Computed values

Se-doped In₂O₃ (Ia-3, 9.5×10²⁰ cm⁻³, 3.12% of In sites substituted), neutral dopants periodically arranged on sites of symmetry 1 with 6-fold oxygen coordination, undoped lattice constants from r2SCAN, SOC omitted; HSE06 on r2SCAN geometries (remark: not checked against measurements; another form is close in energy, and other methods may prefer it); calculated second-lowest gap impurity band, mean position relative to the valence band maximum 0.55 eV; calculated minimum energy of the second-lowest defect band within the gap, measured from the valence-band edge 0.41 eV; calculated upper band edge of the 2nd-lowest gap impurity band above the VB edge 0.56 eV; electron occupancy of the next-to-lowest impurity band in the gap 100 %; fraction of the second-lowest impurity band in the gap localized on Se 17 %; share on Se's neighbours of the second-lowest impurity band in the gap 62 %
I-doped In₂O₃ (Ia-3, 4.8×10²⁰ cm⁻³, 1.04% of O sites substituted), periodically doped with neutral impurities, r2SCAN cell parameters from before doping, excluding SOC; r2SCAN meta-GGA (remark: not checked against measurements); calculated second-lowest gap impurity band, mean position relative to the valence band maximum 0.47 eV; calculated minimum energy of the second-lowest defect band within the gap, measured from the valence-band edge 0.46 eV; calculated upper band edge of the 2nd-lowest gap impurity band above the VB edge 0.48 eV; electron occupancy of the next-to-lowest impurity band in the gap 100 %; fraction of the second-lowest impurity band in the gap localized on I 22 %; share on I's neighbours of the second-lowest impurity band in the gap 4 %